BeCr3O6 (No. 31); HSE06 hybrid DFT; volume 9.2 Å³/atom
LiBO2 (I-42d); r2SCAN meta-GGA; formation energy -2.56 eV/atom [experiment: LiBO2 (P21/c): formation enthalpy -246.7 kcal/mol, or -2.674 eV/atom (298 K)]
FeCl2 (No. 12); r2SCAN+U+rVV10; spin polarisation of a current along its best direction 0.0 %; largest altermagnetic splitting 0.00 eV; mean altermagnetic splitting 0.000 eV
LiNbO2 (P63/mmc); r2SCANh; magnetic moment 0.00 μB/atom